Q: What does GGA-PBE give for VTaC2 in P-6m2 (-1% strain applied along the [0001] axis) (remark: doubtful)?
A: The mean Fermi velocity is 3.891 10⁵ m/s.

Task: estimate the optB88-vdW result for AlBNSb in P3m1 (remark: doubtful).
Answer: mean Fermi velocity 9.049 10⁵ m/s

Q: What does WC give for ZnMg in P4/mmm (remark: doubtful)?
A: The mean Fermi velocity is 11.85 10⁵ m/s.

Q: What does GGA-PBEsol give for AgZn in R-3m (remark: doubtful)?
A: The mean Fermi velocity is 12.01 10⁵ m/s.

Task: estimate the LDA (VWN) result for BiPd in P6_3/mmc (remark: doubtful).
Answer: mean Fermi velocity 8.228 10⁵ m/s

Task: estimate the rev-vdW-DF2 result for Ti in P6/mmm (at 8 GPa).
Answer: mean Fermi velocity 2.470 10⁵ m/s

Task: estimate the GGA-PBE result for omega-niobium metal.
Answer: mean Fermi velocity 4.485 10⁵ m/s, elastic constant C11 253.6 GPa, elastic constant C12 141.6 GPa, elastic constant C13 88.17 GPa, elastic constant C33 362.5 GPa and elastic constant C44 -5.80 GPa

Q: What does revPBE give for auricupride (AuCu3) (remark: doubtful)?
A: The mean Fermi velocity is 8.602 10⁵ m/s.

Q: What does GGA-PBE give for L12 Ni3Fe in Pm-3m (remark: doubtful)?
A: The mean Fermi velocity is 3.165 10⁵ m/s.

Task: estimate the revPBE result for cerium monosulfide (CeS) in Fm-3m.
Answer: mean Fermi velocity 1.221 10⁵ m/s

Q: What does SCAN give for Tl3La in Pm-3m (in the unit cell of LaIn3) (remark: doubtful)?
A: The mean Fermi velocity is 6.750 10⁵ m/s.

Q: What does GGA-PBE give for SiGe in P6_3/mmc?
A: The mean Fermi velocity is 11.71 10⁵ m/s and the energy relative to the I-4m2 structure is 31.78 meV/atom.

Q: What does GGA-PBEsol give for alpha-cobalt metal in P6_3/mmc (+1.6% biaxial strain parallel to (0001)) (remark: doubtful)?
A: The mean Fermi velocity is 3.467 10⁵ m/s and the energy relative to the unstrained cell is 8.612 meV/atom.

Task: estimate the GGA-PBE result for SnInAu2 in P4/mmm.
Answer: mean Fermi velocity 10.73 10⁵ m/s

Q: What does LAK give for CoNiGeSi in P4mm?
A: The mean Fermi velocity is 3.674 10⁵ m/s.

Q: What does PBEsol+SOC give for L12 Ag3Au in Pm-3m (remark: doubtful)?
A: The mean Fermi velocity is 9.825 10⁵ m/s.